Computed values

compound	space group	system	method	remark	result
(100)-oriented AlInSi2Sr3 surface	Imm2	8.5 Å film	PET-MAD-S 1.6 (machine-learned potential)	-	E_surf 0.93 J/m²
FeZr3	P4/mmm	Zn on the Fe site (ZnFe), 1 in 8	DFT (LDA)	doubtful	total spin moment per cell 4.888 Bohr magnetons
Cd3MgS2Se2Te4Zn4	P1	-	DFT-HSE06	-	cell volume per atom 27.6 A^3/atom
O5Ru2	C2/c	S on the O site (SO) (site 2 of 3), 1 in 20	DFT-PBEsol	-	D(E) averaged from about 0.4 eV below to about 0.4 eV above E_F 0.638 states/eV per atom
Ir4Rh4Ni	-	(110) film, about 11 Å thick (on the ordered crystal's own axes), with Pd for the outermost Ir	DFT-HSE06	-	D(E) averaged from about 0.2 eV below to about 0.2 eV above E_F 0.922 states/eV per atom
Ge2Ru3V	P4/mmm	-	DFT-HSE06	doubtful: it includes the strain energy of another functional's geometry	formation energy per atom -0.49 eV atom⁻¹
4Hc-TaSe2	P63mc	Sn substituting for Ta (site 1 of 2), 1 in 12	rev-vdW-DF2	-	D(E) averaged from about 0.4 eV below to about 0.4 eV above E_F 0.656 states/eV per atom
(001)-oriented Cr4Ni surface	Fmmm	9.9 Å film	DFT-PBEsol	-	D(E) averaged from about 0.2 eV below to about 0.2 eV above E_F 1.168 states/eV per atom